## Gd<sub>5</sub>Te<sub>7</sub> in C2/m
r²SCAN results
phonon mean free path at which the normalized cumulative κ<sub>L</sub> reaches 0.5 (BTE with r2SCAN, T = 300 K): 17.7 nm
4ph scattering rate Γ<sub>4ph</sub> normalised by the total rate for heat-carrying modes at 300 K (BTE with r2SCAN force constants): 8.1 %

## Ho<sub>6</sub>NpO<sub>12</sub> in R-3
r²SCAN results
phonon mean free path at which the normalized cumulative κ<sub>L</sub> reaches 0.5 (BTE with r2SCAN, T = 300 K): 42.3 nm
4ph scattering rate Γ<sub>4ph</sub> normalised by the total rate for heat-carrying modes at 300 K (BTE with r2SCAN force constants): 13.3 %
ratio of polycrystalline to single-crystal lattice thermal conductivity for 50 nm grains at 300 K in r2SCAN: 56.2 %